Calculations on a 2D slab of Sc$_2$Ge$_2$Se$_5$ (P-3m1, trigonal) (1 layer) with DFT (LDA) yield an E$_{vac}$ − E$_{VBM}$ of 6.1 eV.

Calculations on N on the O site (site 1 of 3) in Pb$_2$ZrTiO$_6$ (lead zirconate titanate 50/50) (I4mm, tetragonal) (8.33% N) with DFT-PBE yield a calculated largest energy gap near the Fermi level of 1.626 eV and a calculated energy separation between the highest filled and lowest empty states of 0.000 eV.